crystal, symmetry, system, method, remark, result
VTaBe2B2, P-6m2, -, MACE-MPA-0 (machine-learned potential), -, lowest optical phonon at the zone centre (negative if imaginary) 232.7 cm⁻¹
HfZr3O8, Amm2, +1% biaxial strain in the (010) plane, PET-OMat-S (machine-learned potential), -, volume 11.6 Å³ per atom
MoSeTe, P-6m2, "biaxially strained by +3.6% in the (0001) plane, cell otherwise fixed", DFT (LDA), without LO-TO splitting, top optical phonon 319 cm⁻¹
ordered GaP0.8As0.2, R3m, -, MACE-MPA-0+D3(BJ) (machine-learned potential), -, energy of formation -0.39 eV per atom